Simulation summary

## monoclinic Zr6C5N (No. 12)
r2SCAN results
shear modulus: 183 GPa
elastic modulus: 436 GPa

## orthorhombic intermetallic Ca9Pd (No. 63)
r2SCAN results
bulk modulus B0: 20 GPa